r2SCAN predicts that monoclinic Y3CNF2 (P2/m, monoclinic) has a volumetric mass density of 5.33 g/cc and a cohesive energy of 6.25 eV atom⁻¹.
HSE06+D3 gives orthorhombic niobium oxytrifluoride (Imm2, orthorhombic) a computed energy gap of 5.46 eV.
r2SCAN predicts that rhombohedral ScBe3AlC3(0001) (R3m, rhombohedral) (remark: may be polar) has a surface energy γ of 1.62 J/m2.
HSE06 gives monoclinic AcCuTe2 (P21/c, monoclinic) a computed energy gap of 1.46 eV.
rev-vdW-DF2 predicts that rhombohedral Cs2BaKrO2 (R-3m, rhombohedral) has an enthalpy of formation of -1.50 eV atom⁻¹.
r2SCAN predicts that TaPtGe (Pnma) has a net magnetic moment μ of 0.00 Bohr magnetons per atom.
r2SCAN gives cubic Cs2TlYF6 (Fm-3m, cubic) an average volume per atom of 22.4 Å³/atom.
r²SCAN+rVV10 gives Cs4Bi2CdCl12 (R-3m) a volumetric mass density of 4.08 g/cc, a decomposition energy ΔE_d (compound minus competing phases) of -1 meV per atom and a cohesive energy of 3.15 eV atom⁻¹.
PBE predicts that tetragonal Hg7In2Te10 (P-4m2, tetragonal) has a volumetric mass density of 6.74 g/cc, a decomposition energy ΔE_d (compound minus competing phases) of 39 meV per atom, a cohesive energy of 1.76 eV atom⁻¹ and a total DOS at the Fermi energy of 0.07 per eV per atom.
learned potential, on a structure that it relaxed and DFT didn't gives monoclinic VMo2S4(101) (C2/m, monoclinic) a MLIP adsorption energy of H (MLIP-relaxed structure, no DFT relaxation) of 0.17 eV, a MLIP adsorption energy of S (MLIP-relaxed structure, no DFT relaxation) of 0.20 eV and a ΔE_H* − ΔE_S* (ML potential, geometry relaxed by the same potential and not by DFT) of -0.03 eV.
a learned potential, which relaxed it where DFT didn't gives hexagonal SrMo2N3 (P-6m2, hexagonal) a relaxed volume (MLIP only) of 11.33 Å³/atom, a MLFF formation energy at the MLFF-optimized geometry of -0.531 eV atom⁻¹ and an energy relative to competing phases after MLIP-only relaxation of 157 meV per atom.
r2SCAN gives orthorhombic BaAl2Se4 (Cccm, orthorhombic) an average volume per atom of 29.3 Å³/atom.
RPBE gives orthorhombic TaFeP(210) (Pnma, orthorhombic) (remark: on (210), nearest to Fe) a dissociative adsorption barrier of gas-phase N2 (RPBE) of 0.96 eV, a dissociation barrier of adsorbed N2 (RPBE) of 1.45 eV, a RPBE transition-state energy for N2 dissociation of 0.96 eV and a DFT-RPBE energy of side-by-side N2 dissociation products of 0.56 eV.
r2SCAN predicts that FeSi-type osmium monosilicide (P213, cubic) has a computed E_g^dir of 0.67 eV. When it is measured, the band gap is 0.34 eV (cubic FeSi type, 300 K).
HSE (25% exact exchange, 33% in cubic BN) gives BAs-based alloy (BP fraction: 20%, dopant: Be, doping level: 10^19.7/cm³, growth temp.: 900 °C, anion share: 0.2) an acceptor ionization energy of 0.0555 eV.
r2SCAN gives orthorhombic LiLaTi2O6 (Cmcm, orthorhombic) an average surface energy of the equilibrium crystal shape of 1.00 J/m2, a dominant facet family's share of the equilibrium crystal shape (ECS) area of 28 %, a flatness of the equilibrium crystal shape of 1.18, an equilibrium crystal shape (ECS) elongation of 1.12, a particle sphericity from the Wulff construction of 0.91 and a 5 nm particle formation energy of -3.240 eV atom⁻¹.
r²SCAN+rVV10 predicts that tetragonal BaCaPt (P4/nmm, tetragonal) has an enthalpy of formation of -0.69 eV atom⁻¹.
r2SCAN gives the (11-1) surface of CsPt2P2 (C2/m) a WF of 3.99 eV.
RPBE gives orthorhombic LuNiSn(210) (Pnma, orthorhombic) a DFT-RPBE energy of side-by-side CH4 dissociation products of -0.09 eV.
PET-MAD (on structures that it relaxed, not DFT) gives the (0001) surface of Zr3Sn2C2 (P-3m1) an E_a(H2(g) dissociative adsorption, MLIP//MLIP) of 0.58 eV and a MLIP activation barrier E_a for dissociation of adsorbed H2 at MLIP-optimized geometries of 0.77 eV.
r2SCAN predicts that PrCoGe (P4/nmm) (remark: 4f moments left out) has a highest magnetic moment on any atom of 1.40 μB and an absolute value of the spin polarization at E_F of 0.0 %.
r2SCAN gives SrAl2S4 (P21/c) a net magnetic moment μ of 0.00 Bohr magnetons per atom.
PBE gives Au/Pd/Ir(111) at +2% strain a d-band center ε_d of -3.52 eV, a minimum site-exchange energy with the second layer of 0.49 eV, an OH adsorption energy relative to the scaling line of 0.13 eV and an overpotential for ORR of 0.800 V.
HSE06 gives colquiriite LiCAF a computed energy gap of 10.22 eV. In the lab, it shows a band gap of 12.65 eV (Li2ZrF6 type).